Calculated properties

1. CaRhBi₂ (space group No. 129): r²SCAN formation energy -0.5 eV per atom
2. TaWMoSe₆ (space group No. 8), two-dimensional structure, number of layers: 1: rVV10 formation energy -0.5 eV per atom